When SnMgSiO5 (space group Cc, monoclinic) is calculated with DFT (PBEsol), the effective mass of electrons is 0.38 m_0.
When ordered PbS0.4Se0.4Te0.2 (space group R3m, rhombohedral) is calculated with HISS, the computed direct band gap is 0.955 eV.
When MoMgSe4 (space group C2/c, monoclinic) (+3% biaxial strain in the (010) plane, other dimensions held) is calculated with DFT (r2SCAN), the computed direct band gap is 0.350 eV.
We ran DFT (r2SCAN) on Zn4Mg3S7 (space group R3m, rhombohedral) and found that its direction-averaged hole mass mh (harmonic mean) is 0.620 m_0.